DFT results

HBr adsorbed on bare rutile SnO2(110), coverage 0.78 per nm², reacted: split into Br (on Sn) and H (on O), 1 Br-H bond opened
functional: r²SCAN+rVV10
shortest adsorbate–surface Br–Sn distance: 2.55 Å
shortest adsorbate–surface H–O distance: 0.98 Å
shortest O-H···Br hydrogen bond length, from surface H to acceptor Br: 2.47 Å